Calculated properties

* BaNiO2, slab model of the (100) surface, ~14 Å thick, outermost O replaced by Se: HSE06 hybrid DFT maximum atom-resolved spin moment 0.237 μ_B
* cubic Cl6Cs2Mn (space group Fm-3m), (110) facet, 7.2 Å thick film: HSE06 hybrid DFT maximum atom-resolved spin moment 3.235 μ_B